{"formula": "F-terminated α-cristobalite SiO2(101) (4.9 F nm⁻²)", "case": "etch step (*O)3SiF + CHF3(g) → (*O)2SiF2 + *OCHF2 (CHF3 breaking the Si-O back bond), in-plane cell area of 1.63 nm²", "xc": "HSE06-D3(BJ)//r2SCAN+rVV10 with a ωB97M-V cluster correction", "remark": "r2SCAN+rVV10 missed its lab check on barriers", "E_a (from the adsorbed state) [eV]": 2.95, "transition-state energy minus the sum of the isolated reactant energies [eV]": 2.75, "energy barrier for the reverse reaction [eV]": 2.18, "overall activation energy (maximum energy increase from any state to any subsequent state) [eV]": 2.95}
{"formula": "a-Si3N4 surface model with 4.3 NH2 sites and 4.3 NH sites per nm²", "case": "etch step (*N)3Si(NH2) + HF(g) → (*N)2SiF(NH2) + *NH (HF breaking the Si-N back bond), scission of the 1.79 Å bond at the Si with starting Si-N bonds of 1.73, 1.73, 1.79 and 1.79 Å, in-plane cell area 1.16 nm²", "xc": "rev-vdW-DF2//r2SCAN+rVV10", "remark": "r2SCAN+rVV10 missed its lab check on barriers; its edge-sharing tetrahedra may be unusually reactive; one patch of a glass that a learned potential made; one site of one small amorphous model; the surface is metastable, as it has a lower form", "E_a (from the adsorbed state) [eV]": 0.61, "transition-state energy minus the sum of the isolated reactant energies [eV]": -0.11, "energy barrier for the reverse reaction [eV]": 1.49}
{"formula": "otherwise hydrogen-terminated Si(001) 2x1 surface", "case": "reaction Si2H6(g) → SiH3* + SiH3* (dissociative adsorption) at neighbouring atoms of two dimers in one row (bare Ge and bare Ge), surface supercell of 2.36 nm²", "xc": "RPBE//r2SCAN+rVV10", "remark": "r2SCAN+rVV10 missed its lab check on barriers", "E_a from the adsorbed state [eV]": 0.27, "ΔE‡ measured from the infinitely separated reactants [eV]": 0.59, "activation energy for the back reaction [eV]": 2.23, "overall activation energy, largest rise from any state to a later one [eV]": 0.59}
{"formula": "Si(100) 2×1 with both atoms of every dimer bearing one Cl", "case": "etch step Cl2(g) → Cl (held as an anion, near the surface but with no covalent bond to it) + Cl (on the site's own Si and its neighbour Si), with the surface's Si-Si (the named bond) parted (the first reaction of Cl2 near the Si-Si dimer bond of (*Ge)(*Si)(*SiCl)SiCl; Ge in place of one of the site's Si neighbours), cell area 1.18 nm²", "xc": "rev-vdW-DF2//r2SCAN+rVV10", "remark": "r2SCAN+rVV10 missed its lab check on barriers; another bond may react more easily", "E_a from the adsorbed state [eV]": 0.55, "relative energy of the transition state, with the separated reactants as zero [eV]": 0.39, "energy barrier for the back reaction [eV]": 0.58, "overall energy barrier (largest energy rise from any state to any later state) [eV]": 0.55}